DFT results

r2SCAN+rVV10 run on initially bare rutile SnO2(110), after adsorbing 7.0 HF per nm², 1.29 nm² cell (remark: from a provisional projection; sensitive to the slab's thickness) finished: pre-modification mean ICOHP of the back bonds to Sn that survive, at surface O that becomes bonded to 1 added H = -6.07 eV, final-state average ICOHP of the unbroken back bonds to Sn of surface O atoms having 1 added H neighbors = -4.37 eV